Calculations on the point defect V$_{Ga}^{×}$ in GaIn$_3$P$_3$Sb in #160 (32 atoms/cell) with LDA yield a calculated largest energy gap near the Fermi level of 0.248 eV and a calculated HOMO-LUMO energy gap ΔE$_{HL}$ of 0.000 eV. With GGA-PBEsol, we obtain for AgAu$_4$ in #12 a unit-cell parameter a of 9.574 angstrom, a b-axis length of 2.905 angstrom, a c of 7.077 angstrom, a mass per unit volume of 17.36 g cm⁻³, an average nearest-neighbor distance of 2.880 angstrom and a cell angle beta (conventional cell) of 119.4 deg.